First-principles data

KYMnWO6 [P2_1]
functional: HSE06 (on a learned potential's structures, which DFT didn't relax again where its forces were small, with any size correction from that potential's own relaxations, and in HSE06's lattice)
remark: here with no correction for the supercell's size
E_m(V_O) along the lowest-barrier path (HSE06): 0.98 eV

layered LiCrO2 [R-3m], ion: O, by: vacancy, directions: 1
functional: a search for hops corrected in HSE06 (with a learned potential, which alone relaxed some or all structures)
remark: here with no correction for the supercell's size
E_m(V_O) along the lowest-barrier path (HSE06): 2.09 eV

ThB4O8 [Pnma]
functional: HSE06 (on a learned potential's structures, which DFT didn't relax again where its forces were small, with any size correction from that potential's own relaxations, and in HSE06's lattice)
E_m(V_O) along the lowest-barrier path (HSE06): 1.00 eV